r2SCAN on HSE06 geometries run on baddeleyite-type hafnium(IV) oxide, manganese on the hafnium site, charge +2, spin 5/2, about C1 symmetry, nucleus: O with 1 Mn at 2.01 Å and 3 Hf at 2.21 to 2.58 Å, 2.01 Å from the atom with the most spin (remark: in a test radical the isotropic part was over 25% off the all-electron value) finished: isotropic ¹⁷O hyperfine coupling a = -4.68 MHz, axial ¹⁷O hyperfine coupling b (A∥ = a + 2b) = -3.55 MHz
DD-PBE0 on r2SCAN+rVV10 geometries run on LaLuO₃ crystallized in a perovskite lattice, (001) thin film at a biaxial misfit strain of 0%, Pnma symmetry (remark: not checked against measurements; 4f levels left out) finished: theoretical band gap = 7.0 eV
HSE06 (partly with r2SCAN force constants) + T-matrix and Boltzmann transport run on 4H-carborundum, oxygen on the carbon site, 4H polytype, off-center O on the hexagonal C site, neutral charge state, defect concentration 1×10²⁰ cm⁻³, directionally averaged (remark: the same calculation in r2SCAN missed its lab check; from a small supercell, whose images affect the defect strongly) finished: lattice thermal conductivity at 300 K (free paths limited by boundaries to 20 nm) = 25.1 W/(m K), lattice thermal conductivity at 300 K (free paths limited by boundaries to 100 nm) = 51.1 W/(m K), lattice thermal conductivity at 300 K (free paths limited by boundaries to 1000 nm) = 81.5 W/(m K)
r2SCAN+rVV10 run on hydroxylated monoclinic ZrO2(-111), with 4.5 bridging OH per nm², O atom (bonded to C, and to Zr of the surface; accepting an H bond from O) of intact adsorbed HCOOH, coverage 0.75 per nm² (remark: at best metastable, as a reacted form is lower; a bond of the surface opens) finished: bond length O-C = 1.34 Å, bond length O-Zr (to the surface) = 2.13 Å, hydrogen-bond length from H to its acceptor (accepted from O) = 1.92 Å, height above the adsorbate-free surface's top heavy atom = 0.7 Å